{"formula": "orthorhombic AlLiSe2", "sg": "Pna2_1, No. 33", "xc": "r²SCAN", "elastic shear modulus [GPa]": 20, "Young modulus [GPa]": 51}
{"formula": "tetragonal BiOSc2", "sg": "P4/nmm, No. 129", "xc": "r²SCAN+rVV10", "elastic shear modulus [GPa]": 40, "Young modulus [GPa]": 106}
{"formula": "triclinic Al14O33Sr12", "sg": "P1, No. 1", "xc": "r²SCAN", "elastic shear modulus [GPa]": 49, "Young modulus [GPa]": 125}
{"formula": "monoclinic Ag2SnSr2", "sg": "C2/c, No. 15", "xc": "r²SCAN", "elastic shear modulus [GPa]": 20, "Young modulus [GPa]": 53}
{"formula": "CuCdF4", "sg": "I4/mcm", "xc": "r²SCAN+U", "elastic shear modulus [GPa]": 36, "Young modulus [GPa]": 98}
{"formula": "Sc4Sb3Te", "sg": "Cmmm", "xc": "r²SCAN+rVV10", "elastic shear modulus [GPa]": 44, "Young modulus [GPa]": 110}
{"formula": "alpha-O5V2", "xc": "r²SCAN", "elastic shear modulus [GPa]": 35, "Young modulus [GPa]": 88}
{"formula": "GaN", "xc": "r²SCAN", "elastic shear modulus [GPa]": 114, "Young modulus [GPa]": 287, "measured": "shear modulus = 118 GPa, Young's modulus = 290 GPa"}
{"formula": "monoclinic Ge2MnSe4", "sg": "C2/m, No. 12", "xc": "r²SCAN+U+rVV10", "elastic shear modulus [GPa]": 15, "Young modulus [GPa]": 37}
{"formula": "monoclinic CuGdS2", "sg": "P2_1/c, No. 14", "xc": "r²SCAN+rVV10", "elastic shear modulus [GPa]": 46, "Young modulus [GPa]": 118}
{"formula": "orthorhombic ordered Hf0.5Zr0.5Ge2", "sg": "Amm2, No. 38", "xc": "r²SCAN", "elastic shear modulus [GPa]": 78, "Young modulus [GPa]": 191}
{"formula": "Y3SnC", "sg": "Pm-3m", "xc": "r²SCAN", "elastic shear modulus [GPa]": 68, "Young modulus [GPa]": 161}
{"formula": "cubic NSc3Tl", "sg": "Pm-3m, No. 221", "xc": "r²SCAN", "elastic shear modulus [GPa]": 88, "Young modulus [GPa]": 210}
{"formula": "tetragonal GeNi6V", "sg": "P4/mmm, No. 123", "xc": "r²SCAN", "elastic shear modulus [GPa]": 99, "Young modulus [GPa]": 260}
{"formula": "monoclinic AgAl15As8Bi8", "sg": "C2, No. 5", "xc": "r²SCAN+rVV10", "elastic shear modulus [GPa]": 24, "Young modulus [GPa]": 63}
{"formula": "Cr3Si-type HgZr3", "xc": "r²SCAN", "elastic shear modulus [GPa]": 64, "Young modulus [GPa]": 161}
{"formula": "tetragonal NiPt15Si8", "sg": "I-4m2, No. 119", "xc": "r²SCAN", "elastic shear modulus [GPa]": 71, "Young modulus [GPa]": 193}
{"formula": "Sr3TaO6", "sg": "P21/c", "xc": "r²SCAN+rVV10", "elastic shear modulus [GPa]": 47, "Young modulus [GPa]": 123}
{"formula": "Zr3Zn3O", "sg": "Fd-3m", "xc": "r²SCAN", "elastic shear modulus [GPa]": 80, "Young modulus [GPa]": 199}
{"formula": "orthorhombic NiSY2", "sg": "Cmcm, No. 63", "xc": "r²SCAN", "elastic shear modulus [GPa]": 44, "Young modulus [GPa]": 114}
{"formula": "rhombohedral BCrO3", "sg": "R-3c, No. 167", "xc": "r²SCAN", "elastic shear modulus [GPa]": 125, "Young modulus [GPa]": 314}
{"formula": "cubic Rb3SbSe3", "sg": "P2_13, No. 198", "xc": "r²SCAN+rVV10", "elastic shear modulus [GPa]": 8, "Young modulus [GPa]": 20}
{"formula": "orthorhombic CaO2Zn", "sg": "Pnma, No. 62", "xc": "r²SCAN", "elastic shear modulus [GPa]": 64, "Young modulus [GPa]": 160}
{"formula": "monoclinic Ge2O7Sm2", "sg": "C2/m, No. 12", "xc": "r²SCAN", "elastic shear modulus [GPa]": 43, "Young modulus [GPa]": 116}
{"formula": "Rh2MnAl", "sg": "Fm-3m", "xc": "r²SCAN", "elastic shear modulus [GPa]": 94, "Young modulus [GPa]": 243}
{"formula": "beta-GeS2", "xc": "r²SCAN+rVV10", "elastic shear modulus [GPa]": 11, "Young modulus [GPa]": 27, "measured": "GeS2 (amorphous): shear modulus = 8.9 GPa, Young's modulus = 20 GPa"}
{"formula": "tetragonal GeMnZn", "sg": "P4/nmm, No. 129", "xc": "r²SCAN", "elastic shear modulus [GPa]": 43, "Young modulus [GPa]": 106}
{"formula": "tetragonal MoPdZr2", "sg": "P4/mmm, No. 123", "xc": "r²SCAN+rVV10", "elastic shear modulus [GPa]": 47, "Young modulus [GPa]": 127}
{"formula": "orthorhombic Ga2Se4Sr", "sg": "Cccm, No. 66", "xc": "r²SCAN+rVV10", "elastic shear modulus [GPa]": 22, "Young modulus [GPa]": 56}
{"formula": "hexagonal Au2Mg5", "sg": "P6_3/mmc, No. 194", "xc": "r²SCAN", "elastic shear modulus [GPa]": 30, "Young modulus [GPa]": 77}
{"formula": "hexagonal GaMgY", "sg": "P-62m, No. 189", "xc": "r²SCAN", "elastic shear modulus [GPa]": 54, "Young modulus [GPa]": 126}
{"formula": "tetragonal Ga2Ni", "sg": "I4/mmm, No. 139", "xc": "r²SCAN", "elastic shear modulus [GPa]": 63, "Young modulus [GPa]": 162}